First-principles data

r2SCAN gives the (110) In<sub>8</sub>Sn surface [I4/mmm, #139] (20.4 Å film) (remark: doubtful) a density of electronic states g(E) within roughly 0.2 eV on either side of the Fermi level of 0.418 states/eV per atom.
r2SCAN gives the (110) surface of PtNi5 [P4/mmm] (10.9 Å film) a density of electronic states g(E) within roughly 0.2 eV on either side of the Fermi level of 1.178 states/eV per atom, a spin polarization near E<sub>F</sub> of -75.14 % and a maximum spin magnetic moment on a single atom of 0.977 μ_B.
PBEsol gives the (100) TaCo<sub>4</sub>Ga<sub>3</sub> surface [I4/mmm, #139] (8.2 Å film) a density of electronic states g(E) within roughly 0.2 eV on either side of the Fermi level of 0.600 states/eV per atom and a maximum spin magnetic moment on a single atom of 0.000 μ_B.
PBEsol predicts that the (110) surface of La4As2TeS [Imma] (15.3 Å film) has a density of electronic states g(E) within roughly 0.2 eV on either side of the Fermi level of 0.464 states/eV per atom.
TM gives the (001) Rb<sub>2</sub>CrCl<sub>4</sub> surface [I4/mmm, #139] (7.9 Å film) a density of electronic states g(E) within roughly 0.2 eV on either side of the Fermi level of 0.118 states/eV per atom, a spin polarization near E<sub>F</sub> of 100 % and a maximum spin magnetic moment on a single atom of 3.712 μ_B.
r2SCAN+SOC gives CaIrGaAl [R3m, #160] a density of electronic states g(E) within roughly 0.2 eV on either side of the Fermi level of 0.356 states/eV per atom and a mean Fermi speed of 5.873 10⁵ m/s.
LDA gives the (100) surface of Hf2Ni2Zn3 [C2/m] (8.2 Å film) a density of electronic states g(E) within roughly 0.2 eV on either side of the Fermi level of 0.777 states/eV per atom.
r2SCAN+rVV10 gives the (001) NbSi surface [P2<sub>1</sub>3, #198] (7.5 Å film) a density of electronic states g(E) within roughly 0.2 eV on either side of the Fermi level of 0.543 states/eV per atom.
r2SCAN gives the (001) Hf<sub>2</sub>Zn<sub>3</sub> surface [Cmcm, #63] (8.4 Å film) a density of electronic states g(E) within roughly 0.2 eV on either side of the Fermi level of 1.006 states/eV per atom.
PBEsol predicts that a (100) surface slab of MgRh<sub>2</sub>Zn<sub>2</sub> (about 14 Å thick (on the ordered crystal's own axes), with Al for the outermost Zn) has a density of electronic states g(E) within roughly 0.2 eV on either side of the Fermi level of 0.366 states/eV per atom.
r2SCAN predicts that the (100) SrAu<sub>2</sub>Sn<sub>2</sub> surface [P2<sub>1</sub>/m, #11] (9.5 Å film) (remark: doubtful) has a density of electronic states g(E) within roughly 0.2 eV on either side of the Fermi level of 0.503 states/eV per atom.
HSE06 gives the (100) SrCuPtGe<sub>2</sub> surface [I-4m2, #119] (12.9 Å film) a density of electronic states g(E) within roughly 0.2 eV on either side of the Fermi level of 0.340 states/eV per atom.
rVV10+SOC predicts that a 2D slab of NpOI [P4/nmm, #129] (1 layer) (remark: doubtful) has a density of electronic states g(E) within roughly 0.2 eV on either side of the Fermi level of 1.245 states/eV per atom.
HSE06 gives the (100) MgRu<sub>2</sub>Ge<sub>2</sub> surface [I4/mmm, #139] (4.2 Å film) (remark: doubtful) a density of electronic states g(E) within roughly 0.2 eV on either side of the Fermi level of 0.826 states/eV per atom.
HSEsol gives the (001) Au<sub>4</sub>Ag<sub>3</sub>In<sub>2</sub> surface [C2/m, #12] (8.4 Å film) a density of electronic states g(E) within roughly 0.2 eV on either side of the Fermi level of 0.328 states/eV per atom.
HSE06 gives the (101) Ir<sub>2</sub>AuSi<sub>2</sub> surface [I4/mmm, #139] (10.4 Å film) a density of electronic states g(E) within roughly 0.2 eV on either side of the Fermi level of 0.217 states/eV per atom.
r2SCAN+SOC predicts that the (100) Y<sub>3</sub>GeTe<sub>2</sub> surface [Immm, #71] (6.3 Å film) has a density of electronic states g(E) within roughly 0.2 eV on either side of the Fermi level of 0.663 states/eV per atom.
r2SCAN predicts that the (010) VS surface [Pnma, #62] (4.7 Å film) has a density of electronic states g(E) within roughly 0.2 eV on either side of the Fermi level of 0.150 states/eV per atom, a spin polarization near E<sub>F</sub> of -14.56 % and a maximum spin magnetic moment on a single atom of 1.714 μ_B.
rMS-RPBEl gives the (100) SrZnGa<sub>2</sub>Sn surface [Imm2, #44] (4.5 Å film) (remark: doubtful) a density of electronic states g(E) within roughly 0.2 eV on either side of the Fermi level of 0.526 states/eV per atom.
PBEsol predicts that the (001) ordered Zr<sub>0.6</sub>Ti<sub>0.4</sub>N surface [I4/mmm, #139] (11.1 Å film) (remark: doubtful) has a density of electronic states g(E) within roughly 0.2 eV on either side of the Fermi level of 0.440 states/eV per atom.
r2SCAN+rVV10 gives the (10-11) surface of PdNi2 [P-3m1] (8.8 Å film) a density of electronic states g(E) within roughly 0.2 eV on either side of the Fermi level of 1.010 states/eV per atom, a spin polarization near E<sub>F</sub> of -63.21 % and a maximum spin magnetic moment on a single atom of 0.983 μ_B.
r2SCAN predicts that the (110) inverse Heusler Mn<sub>2</sub>CoGa surface (6.0 Å film) has a density of electronic states g(E) within roughly 0.2 eV on either side of the Fermi level of 0.500 states/eV per atom, a spin polarization near E<sub>F</sub> of -3.20 % and a maximum spin magnetic moment on a single atom of 3.976 μ_B.
TM predicts that the (110) Ti<sub>2</sub>WNi surface [P4/mmm, #123] (4.4 Å film) (remark: doubtful) has a density of electronic states g(E) within roughly 0.2 eV on either side of the Fermi level of 1.250 states/eV per atom.
HSE06 gives the (010) PtSi<sub>2</sub> surface [Pnnm, #58] (12.0 Å film) a density of electronic states g(E) within roughly 0.2 eV on either side of the Fermi level of 0.329 states/eV per atom.
vdW-DF3-opt2 predicts that the (100) MgTaGe surface [P4/nmm, #129] (11.9 Å film) has a density of electronic states g(E) within roughly 0.2 eV on either side of the Fermi level of 0.557 states/eV per atom.
LDA gives the (001) Ti<sub>3</sub>Nb<sub>2</sub>C<sub>4</sub> surface [C2/m, #12] (13.1 Å film) a density of electronic states g(E) within roughly 0.2 eV on either side of the Fermi level of 0.557 states/eV per atom.
LDA predicts that L12 AgCu<sub>3</sub> [Pm-3m, #221] has a density of electronic states g(E) within roughly 0.2 eV on either side of the Fermi level of 0.307 states/eV per atom.
HSE06 predicts that the (110) Ta<sub>3</sub>V<sub>2</sub>C<sub>5</sub> surface [I4/mmm, #139] (6.5 Å film) has a density of electronic states g(E) within roughly 0.2 eV on either side of the Fermi level of 0.354 states/eV per atom.
HSE06 predicts that the (010) La<sub>3</sub>Pt<sub>2</sub>NiZnSn<sub>2</sub> surface [Amm2, #38] (12.9 Å film) (remark: doubtful: the average over energy may be far from the value at the Fermi level itself, and can even change the other way) has a density of electronic states g(E) within roughly 0.2 eV on either side of the Fermi level of 0.515 states/eV per atom.
PBEsol predicts that HfZrW2C4 [C2/m] has a density of electronic states g(E) within roughly 0.2 eV on either side of the Fermi level of 0.288 states/eV per atom, a G<sub>Hill</sub> of 217.9 GPa, a VRH Young's modulus of 531.7 GPa, a Poisson's ratio (Voigt–Reuss–Hill average) of 0.220, a polycrystalline longitudinal sound velocity of 6.904 km/s and a transverse sound velocity v<sub>t</sub> of the polycrystalline aggregate of 4.135 km/s.
LDA predicts that the (10-10) Pt<sub>2</sub>ZnGe<sub>2</sub> surface [P-3m1, #164] (11.2 Å film) (remark: doubtful) has a density of electronic states g(E) within roughly 0.2 eV on either side of the Fermi level of 0.380 states/eV per atom.
HSE06 gives MgAgCuIn [F-43m] a density of electronic states g(E) within roughly 0.2 eV on either side of the Fermi level of 0.172 states/eV per atom and a mean Fermi speed of 16.21 10⁵ m/s.